Calculated properties

Task: estimate the PBEsol result for MgScZr (space group P3m1, trigonal).
Answer: resistivity times mean free path, ρλ (in the basal plane) 13.07 10⁻¹⁶ Ω m², resistivity times mean free path, ρλ (along c) 20.20 10⁻¹⁶ Ω m², Poisson's ratio (Hill average) 0.291, longitudinal speed of sound in a polycrystal 5.029 km/s, transverse speed of sound in a polycrystal 2.729 km/s and elastic Debye temperature 319.5 K